{"formula": "Be1 Cd1 Se2", "sg": "No. 31", "xc": "DFT-PBEsol", "E_form [eV/atom]": -0.6}
{"formula": "Sr2SeTe", "sg": "P4/mmm", "xc": "hybrid DFT (HSE06)", "calculated band gap [eV]": 2.7}
{"formula": "I1 K2 O6 Y1", "sg": "No. 225", "xc": "DFT (LDA)", "polycrystalline Poisson's ratio ν (Hill average)": 0.245, "longitudinal sound velocity v_l (polycrystalline) [km s⁻¹]": 7.127, "transverse elastic wave velocity in the polycrystal [km s⁻¹]": 4.142, "Debye characteristic temperature from elastic data [K]": 569.8}
{"formula": "MgCdAg2", "sg": "Fm-3m", "xc": "hybrid DFT (HSE06)", "DOS near E_F (about ±0.2 eV) [states/eV per atom]": 0.234, "mean magnitude of the group velocity on the Fermi surface [10⁵ m/s]": 15.43}
{"formula": "In3 Pt1 Sn8", "sg": "No. 221", "xc": "DFT (r2SCAN)", "remark": "doubtful", "DOS near E_F (about ±0.4 eV) [states/eV per atom]": 0.367}
{"formula": "In1 Mg2 Nb1 O6", "sg": "No. 146", "case": "using the Mg2LaNbO6 cell parameters", "xc": "DFT-PBEsol", "lowest zone-centre optic mode frequency (negative when imaginary) [cm-1]": 145.2}
{"formula": "Pb4CdSTe4", "sg": "R-3m", "case": "-1.6% biaxial strain in the (0001) plane", "xc": "GW (G₀W₀@r²SCAN)", "calculated band gap [eV]": 0.8}
{"formula": "chalcopyrite copper gallium telluride", "experimental value": "band gap 1.24 eV (300 K, p-type)", "xc": "DD-RSH-CAM", "calculated band gap [eV]": 1.5}
{"formula": "Cs2ZnF5", "sg": "P4/mmm", "case": "-1% biaxial strain in the (001) plane", "xc": "DFT (LDA)", "lowest zone-centre optic mode frequency (negative when imaginary) [cm-1]": 64.87}
{"formula": "Bi2 Ca1 O6 Zr1", "sg": "No. 146", "xc": "MACE-MPA-0 (machine-learned potential)", "G_VRH [GPa]": 29.52, "Hill Young's modulus E_H [GPa]": 78.01, "elastic stiffness c11 [GPa]": 142.2, "elastic stiffness c12 [GPa]": 83.52, "elastic stiffness c13 [GPa]": 35.08, "elastic stiffness c33 [GPa]": 96.25}
{"formula": "Se1 Sn1 Te1", "sg": "No. 156", "xc": "rVV10", "mean atomic volume [Å^3/atom]": 29}
{"formula": "Zr4AgAu3Zn4", "sg": "Imm2", "xc": "DFT (r2SCAN)", "density [g cm⁻³]": 10.37, "⟨d_NN⟩ [Å]": 2.729, "a [Å]": 4.535, "lattice constant b [Å]": 11.91, "unit-cell parameter c [Å]": 7.861, "avg. distance from Ag to its 11 NNs [Å]": 2.901}
{"formula": "MgZnSeTe", "sg": "R3m", "xc": "DFT-PBEsol", "m_e* [m₀]": 0.13}
{"formula": "Ca4BiTe2Br", "sg": "I4/mmm", "xc": "r²SCAN+D4", "static k value": 13}
{"formula": "L10 TaIr", "xc": "optB88-vdW", "DOS near E_F (about ±0.2 eV) [states/eV per atom]": 0.754, "mean magnitude of the group velocity on the Fermi surface [10⁵ m/s]": 6.298, "G_VRH [GPa]": 109.2, "Hill Young's modulus E_H [GPa]": 289.7, "elastic stiffness c11 [GPa]": 451.8, "elastic stiffness c12 [GPa]": 165.9}
{"formula": "Al2 Fe3 Mo1", "sg": "No. 156", "xc": "MACE-MPA-0 (machine-learned potential)", "incompressibility [GPa]": 177}